According to rev-vdW-DF2, the reaction CH2CH* + O* → CH2C* + OH* on Ru(10-11) (remark: not checked against measurements) has an energy of reaction with all species adsorbed separately of -0.04 eV.
At the optB88-vdW//r2SCAN+rVV10 level, the reaction MoOCl4 → MoOCl3* + Cl* at a full inhibitor layer of acetylacetone (enol) (bound by Hacac → C5H7O2* + ½ H2; 3.3 per nm²) on bare Mo(110) (1.54 nm² cell) (remark: not checked against measurements; a product has no bond to the surface, and might desorb) shows a reaction energy from the separated reactants to the adsorbed products of -1.50 eV.